hydroxylated monoclinic HfO2(-111), with 2.3 terminal OH and 2.3 bridging OH per nm², band of the O-H stretch of OH bonded to two Hf (one mode per cell) at the reacting site after the step O-MoF5* + H2O → O-MoF4(OH)* + HF (earlier: MoF6 binds at O-H and loses F as HF), 1.3 nm² cell; r2SCAN+rVV10 (remark: not checked against measurements; other bonds also changed, which the equation doesn't show; the product may have lower forms); infrared intensity (per cell, field normal to the surface) 20 km/mol
wurtzite GaN [P63mc], complex of interstitial N and a Sc-on-Ga substitution, charge 0, spin 1/2, about C1 symmetry, nucleus: N with 1 N at 1.34 Å, 1 Ga at 1.84 Å and 1 Sc at 2.01 Å, part of the defect and with the most spin; hybrid DFT (HSE06); net p spin on the atom (in its PAW sphere) 0.405 electrons
reaction Ti(N(CH3)2)2Cl2* + Si* → Ti(N(CH3)2)2Cl* + SiCl* on Si/Ti-terminated C54-TiSi2(131) (axes a < b < c); harmonic transition-state theory on RPBE//rev-vdW-DF2 (remark: the saddle has no imaginary mode on a rigid slab; the barrier may be too low, as DFT didn't follow the whole path); log10 of the forward rate constant in s⁻¹ (200 °C, per site at unit coverages) 3.9; log10 of the forward rate constant in s⁻¹ (300 °C, per site at unit coverages) 5.8; log10 of the forward rate constant in s⁻¹ (400 °C, per site at unit coverages) 7.1; log10 of the backward rate constant in s⁻¹ (300 °C, per site at unit coverages) 1.0
clean Pd(111), surface Pd atom (bonded to 9 Pd, and to C of the adsorbate; 0.1 Å above the adsorbate-free surface's top heavy atom) beside intact adsorbed acetylacetone (enol), surface concentration Γ = 0.95 nm⁻²; RPBE ΔSCF on r2SCAN+rVV10 geometries (remark: its lab check passed, but had no case like this); core-level Pd 3d5/2 binding energy (from the Fermi level, calibrated to one measured line) 335.42 eV; core-level Pd 3d5/2 binding-energy shift (relative to the substrate's own line) 0.34 eV
the aqueous cleavage of the Al-O bond of Al(OH)F(H2O)-OAl(OH)2(H2O) (a cluster model of Al2O3) by H3PO4, 3 further explicit waters, etchant at 1 mol/L, a path on which the metal first binds the new group; ωB97M-V/SMD//B3LYP-D4 (remark: this method missed its lab check; the change with temperature is unreliable; the metal has fewer neighbors than in many solids, so may react far more easily than its film; the metal may hold too few waters; ωB97M-V's barriers on metals are below measured ones; forms with a further bridge, which can be much lower, were left out); Gibbs energy barrier at 80 °C (largest rise from the reactants or any minimum reached first) 62.1 kJ/mol; log10 of the Eyring rate per bond in s⁻¹ (80 °C, 1 mol/L of etchant) 3.7; Gibbs energy barrier at 160 °C (largest rise from the reactants or any minimum reached first) 63.9 kJ/mol; log10 of the Eyring rate per bond in s⁻¹ (160 °C, 1 mol/L of etchant) 5.3
α-cristobalite SiO2(101) with 4.9 single silanols per nm², band of the symmetric C-H stretch of CH3 bonded to Si (3 modes per cell) at the reacting site before the step O-SiMe3* + GaMe3 → O-GaMe2* + SiMe4 (earlier: SiMe3(NMe2) binds at O-H and loses NMe2 as HNMe2), 1.6 nm² cell; r2SCAN+rVV10 (remark: such values missed their lab check in r2SCAN+rVV10); harmonic wavenumber (intensity-weighted mean) 3008 cm-1; anharmonic wavenumber (Morse estimate) 2882 cm-1; harmonic wavenumber with D in place of H 2162 cm-1
Al2O3 on InGaZnO4 (both amorphous), Al atom (bonded to 4 O at 1.77 to 1.85 Å and 1 Cl at 2.36 Å; bonded to the added Cl; 0.3 Å into the amorphous InGaZnO4 from the interface) at an O vacancy with added 2 Cl (charge 0; 0.4 Å into the amorphous InGaZnO4 from the interface) in a stack; PBEsol ΔSCF on HSE06 geometries (remark: atoms' shifts narrowly missed their lab check; one small model of the interface; includes a wider rearrangement of the stack; the frozen core made Al's shifts 12% off in test molecules; the band offset between the layers probably has the wrong sign); core-level Al 2p binding-energy shift (relative to the mean line inside the amorphous Al2O3 without the defect) -0.39 eV; initial-state part of the Al 2p shift (relative to the mean line inside the amorphous Al2O3 without the defect) -0.12 eV; final-state (screening) part of the Al 2p shift (relative to the mean line inside the amorphous Al2O3 without the defect) -0.27 eV
wurtzite AlN, complex of a vacant N site and a Sc-on-Al substitution, charge 0, spin 1/2, about Cs symmetry, nucleus: Al with 3 N at 1.89 to 1.92 Å, 2.99 Å from the atom with the most spin, mean of 2 alike; r2SCAN on HSE06 geometries (remark: the isotropic part lacks core polarization); isotropic ²⁷Al hyperfine coupling a 210 MHz; axial ²⁷Al hyperfine coupling b (A∥ = a + 2b) 15.5 MHz
HfO2 (polar orthorhombic Pca2₁) doped with Al on 12.5% of the cation sublattice and charge-balanced by vacancies on 3.12% of O sites, (111) epitaxial film, biaxial strain of -2%, alloy modelled by one Hf28Al4O62 SQS, spatially uniform switching by oxygen transit through the metal planes, via Pbcm; r2SCAN+rVV10 (remark: this method missed its lab check; a more distorted form of the stress-free polar phase is lower; real films switch at far lower fields); intrinsic coercive field from the path's steepest slope (forward) 17.5 MV/cm; intrinsic coercive field from the path's steepest slope (backward) 17.2 MV/cm
Si0.5Ge0.5(100)-(2×1) with its dimer atoms each bearing one Cl, etch step Cl2(g) → Cl (held as an anion, near the surface but with no covalent bond to it) + Cl (on its neighbour Si and a further Ge), with the surface's Si-Ge parted (the first reaction of Cl2 near the Si-Si back bond of (*Ge)(*Si)SiCl2; once the site has reacted with 1 Cl2), surface area of 1.22 nm² per cell; transition-state theory on rev-vdW-DF2//r2SCAN+rVV10 (remark: r2SCAN+rVV10 missed its lab check on barriers; a higher saddle may lie on the way; another bond may react more easily; includes the strain of a crowded layer; one random arrangement of the alloy); log10 of the rate of crossing the barrier in s⁻¹ (from the gas at 1 Torr, per free site, 25 °C) -5.2; log10 of the rate of crossing the barrier in s⁻¹ (from the gas at 1 Torr, per free site, 250 °C) -1.9; log10 of the rate of crossing the barrier in s⁻¹ (from the gas at 1 Torr, per free site, 600 °C) 0.0; log10 of the rate constant of crossing the barrier in s⁻¹ (from the adsorbed state, 25 °C) 1.6; log10 of the rate constant of crossing the barrier in s⁻¹ (from the adsorbed state, 250 °C) 5.9
a Si vacancy with added 2 H near the interface of Si3N4 on Si(001), 1.2 Å into the Si from interface 1; TASK (remark: one site in one model; one charge is only metastable; the same calculation in HSE06 missed its lab check); transition level above valence band of Si (-1/-2) 1.40 eV
4H-SiC [P63mc], complex of H at an interstitial site and antisite Si on the C sublattice, C(h) site, total magnetization 0 μ_B (q = +1) and 1 μ_B (q = 0), metastable structure at q = +1; DD-r2SCAN (remark: one charge is never the lowest (negative U)); transition level above valence band (+1/0) 2.11 eV; transition level below conduction band (+1/0) 1.39 eV